Simulation summary

With r²SCAN, we obtain for Ba₈In₂Ge [C2/m] a mean Bader charge (Ba) of 0.87 e, a mean Bader charge (In) of -2.29 e and a mean Bader charge (Ge) of -2.36 e.
With r²SCAN, we obtain for SrNiGe [Pnma] a nearest neighbours (Ni–Ge) of 2.29 Å and a nearest neighbours (Sr–Ni) of 2.97 Å.
Calculations on RbKIn₂Te₄ [I422] with r²SCAN+rVV10 yield an energy above hull of 2 meV/atom, a cohesive energy of 3.02 eV/atom, a density of 5.13 g/cm³ and a formation energy with spin-orbit coupling of -0.882 eV/atom.
With r²SCAN+rVV10, we obtain for Bi₄GeS₇ [P3̄m1] a bulk over shear modulus of 1.62, a longitudinal sound speed of 3.33 km/s, a transverse sound speed of 1.94 km/s, a mean sound speed of 2.15 km/s, a Debye temperature of 219 K and a minimum lattice thermal conductivity of 0.47 W/(m K).
Calculations on RuP₃O₉ [P1̄] with HSE yield a calculated band gap of 2.57 eV.
Calculations on SrZnOTe [P6₃mc] with r²SCAN yield an elastic constant (C11) of 102 GPa, an elastic constant (C12) of 44.6 GPa, an elastic constant (C13) of 26.8 GPa, an elastic constant (C33) of 75.8 GPa and an elastic constant (C44) of 24.0 GPa.
Calculations on Cs₂TiSe₃ [C2/m] with r²SCAN+rVV10 shifted to the HSE06 gap yield a refractive index at 589 nm (along b) of 2.15, a refractive index at 589 nm (at 8° from a) of 2.35 and a refractive index at 589 nm (nearly perpendicular to the ab plane) of 2.42.
Calculations on PdSiSe3 [C2/m] with r²SCAN+rVV10 yield a bulk over shear modulus of 2.05, a longitudinal sound speed of 2.87 km/s, a transverse sound speed of 1.56 km/s, a mean sound speed of 1.74 km/s, a Debye temperature of 180 K and a minimum lattice thermal conductivity of 0.40 W/(m K).
Calculations on Na₂BeTe₂ [Ibam] with r²SCAN+rVV10 yield an energy above hull of 14 meV/atom, a cohesive energy of 3.07 eV/atom, a density of 3.96 g/cm³ and a formation energy with spin-orbit coupling of -0.825 eV/atom.
With r²SCAN, we obtain for BaMg2In4Ga [R-3m] a calculated band gap of 0.00 eV.
With r²SCAN+U, we obtain for Ba₃Ni₂O₆ [I4/mmm] an elastic constant (C11) of 164 GPa, an elastic constant (C12) of 79.9 GPa, an elastic constant (C13) of 59.4 GPa, an elastic constant (C33) of 155 GPa, an elastic constant (C44) of 40.9 GPa and an elastic constant (C66) of 62.0 GPa.
Calculations on NaInThBr₆ [P3̄1c] with r²SCAN+rVV10 yield a quadrupole coupling size (In) of 10.3 MHz, a highest NQR line (In) of 1.71 MHz, a field gradient Vzz (Th) of -0.45 ×10²¹ V/m², a field gradient's asymmetry (Th) of 0.00, a quadrupole coupling size (Th) of 33.9 MHz and a highest NQR line (Th) of 10.2 MHz.
With r²SCAN, we obtain for PdAu₈Al₂ [C2/m] a field gradient Vzz (Pd) of -1.60 ×10²¹ V/m², a field gradient's asymmetry (Pd) of 0.33, a quadrupole coupling size (Pd) of 25.5 MHz, a highest NQR line (Pd) of 7.49 MHz, a field gradient Vzz (Al) of 0.91 ×10²¹ V/m² and a field gradient's asymmetry (Al) of 0.88.
Calculations on Ti5Nb [Amm2] with r²SCAN yield an energy of formation of 0.07 eV/atom.
Calculations on La₅MgIr₃O₁₆ [P1̄] with r²SCAN yield a bulk modulus of 152 GPa.
Calculations on BaCu₂GeSe₄ [I222] with r²SCAN+rVV10 shifted to the HSE06 gap yield a calculated onset above band gap of 0.97 eV, an onset of direct absorption at 10 per μm of 2.69 eV, a direct absorption at 589 nm of 1.4 per μm and an efficiency of an ideal solar cell 0.5 μm thick by direct absorption of 17.9 %.
Calculations on RbLiOsBr₆ [P312] with r²SCAN+rVV10 shifted to the HSE06 gap yield a refractive index at 589 nm (across c) of 1.93 and a refractive index at 589 nm (along c) of 2.07.
Calculations on NaMgPuCl₆ [P3̄1c] with r²SCAN+U yield a sizes of spin moments (with spin-orbit coupling, Pu) of 4.56 μB and a net spin moment (with spin-orbit coupling) of 4.86 μB per formula unit.
Calculations on SrPd₂As₂ [I4/mmm] with r²SCAN yield an interband ε2 (3 eV) of 7.9 and an interband ε2 (5 eV) of 6.6.
Calculations on LaCuW₂O₈ [P1̄] with r²SCAN shifted to the HSE06 gap yield a refractive index at long wavelengths of 2.16, an electronic permittivity of 4.67, a refractive index at 589 nm of 2.27, a birefringence at long wavelengths of 0.242, a birefringence at 589 nm of 0.324 and a Abbe number of 12.
With r²SCAN, we obtain for CaMg₂AsP [P3m1] an electron mass (in the ab plane) of 0.30 m_e and an electron mass (along c) of 2.3 m_e.
With r²SCAN+rVV10, we obtain for PtAsSe4 [C2/m] a mean Bader charge (Pt) of 0.19 e, a mean Bader charge (As) of 0.63 e and a mean Bader charge (Se) of -0.21 e.
Calculations on CaCu₃In₂ [Cmcm] with r²SCAN yield a states at the Fermi level per eV per atom of its element (Ca 3d) of 0.44, a states at the Fermi level per eV per atom of its element (Cu 3d) of 0.10, a states at the Fermi level per eV per atom of its element (In 5s) of 0.065 and a states at the Fermi level per eV per atom of its element (In 5p) of 0.54.
With r²SCAN, we obtain for La₂MgIr₃Si₄ [P4̄m2] a mean Bader basin volume (La) of 20.2 Å³, a mean Bader basin volume (Mg) of 5.7 Å³, a mean Bader basin volume (Ir) of 25.2 Å³ and a mean Bader basin volume (Si) of 15.5 Å³.